{"compound": "SnSi6", "space_group": "C2/m", "system": "neutral Si interstitial, 42-atom cell, Sn-rich", "method": "SCAN", "remark": "doubtful: it includes the strain energy of another functional's geometry", "defect formation energy [eV]": 3.6}
{"compound": "tetragonal GaRu", "space_group": "P4/mmm", "system": "neutral Ru on the Ga site, 32-atom supercell at -1.5% equibiaxial strain parallel to (001), Ga-rich growth conditions", "method": "SOGGA11", "remark": "doubtful: it includes the strain energy of another functional's geometry", "defect formation energy [eV]": 2.0}
{"compound": "Y2RhPd", "space_group": "P4/mmm", "system": "neutral Pd vacancy, 32-atom cell, from the pure elements", "method": "HSE06 hybrid DFT", "remark": "doubtful: it includes the strain energy of another functional's geometry", "defect formation energy [eV]": 2.1}
{"compound": "Ta3TiVC5", "space_group": "R3m", "system": "neutral Ta vacancy (site 2 of 3), 40-atom cell, from the pure elements", "method": "HSE06 hybrid DFT", "remark": "doubtful: it includes the strain energy of another functional's geometry", "defect formation energy [eV]": 6.0}